Computed values

MS0 run on orthorhombic ScZr2In3(100) slab in Cmmm, slab thickness = 6.6 Å finished: calculated band gap = 0.0 eV
r2SCAN run on hexagonal Y3MnAl3Si2 in P-62m (remark: not the ground state; doubtful) finished: elastic constant C44 = 96.88 GPa, orbital moment of the most magnetic element = 0.007 μB, Poisson's ratio (Hill average) = 0.183, longitudinal speed of sound in a polycrystal = 6.537 km/s, transverse speed of sound in a polycrystal = 4.072 km/s, elastic Debye temperature = 497.9 K
MS-B86bl run on hexagonal Zr3Rh2AuAl3(10-10) slab in P-62m, slab thickness = 6.3 Å finished: density of states within about 0.2 eV of the Fermi level = 0.812 states/eV per atom
PBEsol run on monoclinic ruthenium(IV) oxide(100) slab in C2/m, slab thickness = 20.7 Å finished: surface energy = 1.2 J/m2
HSE06 run on InSnBi in P3m1, (11-20) surface, 5.1 Å film (remark: doubtful) finished: work function = 3.7 eV
PBEsol run on orthorhombic InGa2Sb3(110) slab in Cmc2_1, slab thickness = 13.0 Å finished: surface energy = 0.4 J/m2
r2SCAN run on trigonal HfTaN2(10-10) slab in P-3m1, slab thickness = 7.7 Å finished: surface energy = 1.8 J/m2
HSEsol run on rhombohedral Nb2Zn3Ga in R-3m, substitutional scandium on the niobium site, sublattice concentration 1/8 finished: density of states within about 0.4 eV of the Fermi level = 0.361 states/eV per atom